Mg6Cd2O in Fm-3m | r2SCAN+rVV10 | formation energy per atom: -0.58 eV per atom
Ag32Zr7TiSe32 in I-42m | HSEsol | formation energy per atom: -0.59 eV per atom
X1-lutetium orthosilicate | r2SCAN+rVV10 | formation energy per atom: -3.66 eV per atom
rhombohedral Mo3N2 in R-3m, #166 | DFT-r2SCAN | formation energy per atom: -0.42 eV per atom
orthorhombic Ca3Ga2Ge3 in Pnma, #62 | DFT-r2SCAN | formation energy per atom: -0.63 eV per atom
La3Si2O in P-1 | r2SCAN+rVV10 | formation energy per atom: -1.54 eV per atom
tetragonal Sr3Cu2Sc2O5S2 in I4/mmm, #139 | DFT-r2SCAN | formation energy per atom: -2.65 eV per atom
cubic Pb8MnZr7O24 in Pm-3m, #221 | r2SCANh | formation energy per atom: -2.52 eV per atom